{"formula": "molybdenum mononitride", "sg": "Pnma", "case": "diffusion of interstitial Pt, setting with b shortest and a longest", "xc": "RPBE on r2SCAN geometries", "remark": "not checked against measurements; the perfect host can distort, which makes this less sure", "Em along [010] [eV]": 2.82, "Em in the (100) plane [eV]": 3.12, "upper bound on the barrier to 3D long-range migration, Em [eV]": 3.42, "transition-state solution energy of Pt, highest saddle, vs. elemental bulk Pt [eV]": 10.14, "relative energy of the true interstitial configuration, referenced to the most stable configuration with the atom on a host site [eV]": 1.56, "diffusion barrier between interstitial sites, excluding paths that rest on a host atom's site [eV]": 1.91}
{"formula": "the reaction SiHI2* → SiI2* + H* on Si-terminated Mo3Si(110) precovered with 14.8 N per nm²", "case": "1.35 nm² cell", "xc": "RPBE//rev-vdW-DF2", "remark": "not checked against measurements; the surface itself rearranges; the layer rearranges into a lower form than its reference; the layer has a lower arrangement that the search missed; may include a further rebuilding of the surface; the products may have a lower form, or attract", "ΔE of reaction with adsorbates at infinite separation [eV]": 1.03}
{"formula": "adsorbate-free Ru(0001)", "case": "Cl atom (bonded to Si, and to Ru of the surface; one of 2 alike) of intact adsorbed SiMeCl3, adsorption density 0.99 nm⁻²", "xc": "RPBE ΔSCF on r2SCAN+rVV10 geometries", "remark": "not checked against measurements; at best metastable, as a reacted form is lower", "core-level Cl 2p3/2 binding-energy shift (relative to Cl bonded to Si in gaseous SiMeCl3, after adding the adsorbate-free surface's work function) [eV]": -0.98}
{"formula": "amorphous In-Ga oxide (In:Ga = 1:1)", "case": "O atom (neighbours Ga at 1.88 Å (which has 4 O), Ga at 1.91 Å (4 O), In at 2.18 Å (5 O), In at 2.26 Å (5 O)), defect-free, quenched sample 8, 1 eV broadening, energy scale calibrated to ZnO's measured peak", "xc": "LAK with a full core hole on r2SCAN geometries", "remark": "not checked against measurements; a learned potential made the glass", "O K-edge absorption cross section at the 1st of 3 peaks [Mb]": 1.30, "oxygen K-edge photoabsorption cross section at peak 2 of 3 [Mb]": 1.01, "O K-edge XANES peak cross-section (peak 3 of 3) [Mb]": 0.60}
{"formula": "tungsten diselenide", "case": "tungsten recoil atom, 2H phase, Se coordination 6, 150 atoms, 0 K, r2SCAN+rVV10 a and c, Miller-Bravais recoil direction [-1 0.5 0.5 0.29], 24° from the nearest bond, impact parameter 1.0 Å relative to the Se atom 2.3 Å ahead", "xc": "r2SCAN molecular dynamics", "maximum kinetic energy of any atom other than the PKA at a recoil energy of 6.91 eV [eV]": 2.4, "maximum kinetic energy of any atom other than the PKA at a recoil energy of 9.95 eV [eV]": 3.6, "maximum kinetic energy of any atom other than the PKA at a recoil energy of 14.3 eV [eV]": 5.5, "maximum kinetic energy of any atom other than the PKA at a recoil energy of 17.2 eV [eV]": 6.8, "maximum kinetic energy of any atom other than the PKA at a recoil energy of 20.6 eV [eV]": 8.3, "maximum kinetic energy of any atom other than the PKA at a recoil energy of 24.8 eV [eV]": 10.3}
{"formula": "second intermediate (Int2) for HF2⁻ attack on Sn(OH)3-OSn(OH)3 (a cluster representing SnO2) leading to Sn–O bond rupture in water", "case": "4 further explicit waters, etchant at 1 mol/L, a path on which the metal first binds the new group; at this point: with the bond whole and a new group other than water on the metal", "xc": "B3LYP-D4/C-PCM", "interatomic distance r(Sn-O) for the bond to the departing group [Å]": 2.149}
{"formula": "ordered Hf0.5Zr0.5O2", "sg": "Pc", "case": "N substitutional on O, O site, 2 Hf + 1 Zr neighbours at a mean 2.11 Å, net moment 1 μB at charge +2 and 0 μB at charge +1, metastable form at charge +1", "xc": "HISS", "remark": "such values missed their lab check", "Franck–Condon energy EFC in final charge state +2, from the ground-state geometry of initial charge state +1 [eV]": 1.35, "dimensionless Huang–Rhys coupling constant S for the defect relaxing in charge state +2 from its charge +1 geometry": 32, "effective mode energy in charge state +2, one-dimensional +2/+1 configuration coordinate [meV]": 38, "Franck–Condon energy EFC in final charge state +1, from the ground-state geometry of initial charge state +2 [eV]": 1.30, "dimensionless Huang–Rhys coupling constant S for the defect relaxing in charge state +1 from its charge +2 geometry": 33, "effective mode energy in charge state +1, one-dimensional +2/+1 configuration coordinate [meV]": 34}
{"formula": "R3m InGaZnO4 with 11.1% of the In atoms replaced by P (1.4×10²¹ cm⁻³)", "case": "crystalline, Ga and Zn in distinct layers, ordered neutral dopants, lattice constants fixed at pristine r2SCAN values, dopant site symmetry m, SOC neglected", "xc": "LAK on r2SCAN geometries", "remark": "not checked against measurements; another form is close in energy, and other methods may prefer it", "calculated mean in-gap impurity-band position ⟨EIB⟩ − E_VBM [eV]": 1.11, "calculated E_min − E_VBM for the impurity band in the gap [eV]": 0.87, "calculated in-gap impurity band maximum above the valence band edge [eV]": 1.17, "filling fraction of the dopant-induced band in the gap [%]": 100, "P site-projected character of the impurity band (IB) within the bandgap [%]": 32, "weight on the first coordination shell of P of the impurity band (IB) within the bandgap [%]": 52}
{"formula": "hafnium diboride", "sg": "P6/mmm", "case": "AlB2-type, uniaxial tension along [0001], other stress components relaxed", "xc": "r2SCAN", "true tensile stress at 15% strain [GPa]": 44.8, "true tensile stress at 17.5% strain [GPa]": 48.8, "true tensile stress at 20% strain [GPa]": 52.0, "true tensile stress at 22.5% strain [GPa]": 54.6, "true tensile stress at 25% strain [GPa]": 56.7, "true tensile stress at 27.5% strain [GPa]": 58.0}
{"formula": "hexagonal lanthanum oxide", "sg": "P-3m1", "case": "N substitutional on O complexed with a N substitutional on O, charge +3, spin 1/2, on the O site with 4 La at a mean 2.39 Å and the O site with 4 La at a mean 2.39 Å, about Ci symmetry, nucleus: O with 6 La at 2.55 to 2.92 Å, 3.29 Å from the atom with the most spin, mean of 4 alike", "xc": "PBEsol on HSE06 geometries", "¹⁷O Fermi contact term [MHz]": -1.16, "axial component of the ¹⁷O hyperfine tensor, (A∥ − A_iso)/2 [MHz]": -1.63, "¹⁷O nuclear quadrupole coupling e²Qq/h [MHz]": -0.84, "spin-up minus spin-down electron count in the atom's Voronoi cell [electrons]": 0.012}
{"formula": "Al on Si's site near the interface of Si3N4 on the polar faces of Al0.25Ga0.75N", "case": "0.8 Å into the amorphous Si3N4 from interface 2, the N face, (000-1), of Al0.25Ga0.75N against Si3N4, at a site bonded to 4 N", "xc": "HSE06", "remark": "one site in one model", "total spin moment in charge state 0 [μB]": 1, "length of the shortest bond formed by the Al atom, with N, charge state 0 [Å]": 1.770, "q_IAO(Al), charge state 0 [e]": 1.06, "largest Hirshfeld atomic magnetic moment, on N, in charge state 0 [μB]": 0.67}
{"formula": "adsorbate-free Cu(111)", "case": "surface Cu atom (bonded to 9 Cu, and to Cl of the adsorbate; level with the adsorbate-free surface's top heavy atom; one of 2 alike) beside intact adsorbed CCl4, adsorption density 1.14 nm⁻²", "xc": "PBEsol ΔSCF on r2SCAN+rVV10 geometries", "remark": "its lab check passed, but had no case like this; at best metastable, as a reacted form is lower", "Cu 2p3/2 BE (vs. EF, one-point calibration to experiment) [eV]": 932.62, "Cu 2p3/2 core-level shift with respect to the substrate line [eV]": -0.19}